DFT results

Dy2Y2Ir3 [R-3m] / r²SCAN (remark: 4f moments left out) / magnetic moment: 0.0 μB per atom
Y4BSe3 [R-3m] / r²SCAN (remark: the magnetic order is undecided) / magnetic moment: 0.0 μB per atom
Hf3N4 [Fd-3m] / r²SCAN / magnetic moment: 0.0 μB per atom
Zr6Co2N [P2_1/c] / r²SCAN / magnetic moment: 0.0 μB per atom
Ca3Ac2Ge4 [P21/c] / r²SCAN / magnetic moment: 0.0 μB per atom
KRhAs [P4/nmm] / rev-vdW-DF2 / magnetic moment: 0.0 μB per atom
CuHg2GaS4 [I-4] / r²SCAN / magnetic moment: 0.0 μB per atom
Li3LuO3 [R-3] / r²SCAN / magnetic moment: 0.0 μB per atom
HfAsTe [Immm] / r²SCAN / magnetic moment: 0.0 μB per atom
Cu5MgO8 [I-4m2] / r²SCAN+U / magnetic moment: 0.0 μB per atom
ScVP [Pnma] / r²SCAN (remark: the magnetic order is undecided) / magnetic moment: 0.0 μB per atom
K2AuBi [Cmcm] / rev-vdW-DF2 / magnetic moment: 0.0 μB per atom